Q: What does HSE06 give for lithium zirconium nitride (Li<sub>2</sub>ZrN<sub>2</sub>) (P-3m1)?
A: The computed least direct gap is 3.55 eV and the computed band gap with spin-orbit coupling is 2.76 eV.